DFT results

compound, symmetry, system, functional, theoretical band gap [eV]
SnGe2STe2, "P-3m1, no. 164", at p = 3 GPa, LDA, 0.00
La2Rh2PdGe3 (lanthanum rhodium palladium germanide), "Amm2, no. 38", -, PBEsol, 0.00
CuP2MoSe6, C2, -, HSE06, 1.16
Ti3AlN (titanium aluminum nitride), "Pm-3m, no. 221", uniaxial [001] strain of +2.4%, r²SCAN, 0.00
P4SO6, "P21/c, no. 14", at p = 2 GPa, LDA, 2.78
Hf2CS MAX phase, -, "-3% biaxial strain parallel to (0001), zero out-of-plane strain", PBEsol, 0.00
FeTlO3 (iron thallium oxide), "R-3, no. 148", "+1.5% shear, axes [1-100] and [11-20]", LDA, 0.00
NiPtTe10 (nickel platinum telluride), "C2/m, no. 12", -, PBEsol+DMFT, 0.00
C4H4N8O2, "P21/c, no. 14", at p = 6 GPa, N12-SX, 3.09
intermetallic LuNiIn2, "Cmcm, no. 63", -, SG4, 0.00
Ta3B2 (tantalum boride), "P4/mbm, no. 127", -, HSE06, 0.00
Y5ScNi2Zn4, C2/m, +2% biaxial strain in the (001) plane, HSE06, 0.00
C6HF2N3O6, "C2, no. 5", at p = 1.5 GPa, HSE06+D3, 4.03
TiHf2S6 (titanium hafnium sulfide), "P-31m, no. 162", -, HSE06, 1.38
RbRaF6 (rubidium radium fluoride), "Pm-3, no. 200", -, HISS, 0.00
C25H23NSe, C2, -, DD-r2SCANH, 3.66